| crystal | theory | result |
|---|---|---|
| Pt/Co/Ru(0001), 200 °C | VASP (RPBE) | lowest exchange energy with the second layer 0.45 eV; M-CO stretch of atop CO 429 cm⁻¹; C-O stretch of atop CO 2065 cm⁻¹; desorption temperature 169 K; CO coverage 0.00 ML |
| Au3Pd/Pd/Ag(111) under +2% strain at 150 °C | VASP (RPBE) | lowest exchange energy with the second layer 0.18 eV; CO adsorption energy -1.24 eV; M-CO stretch of atop CO 430 cm⁻¹; C-O stretch of atop CO 2063 cm⁻¹ |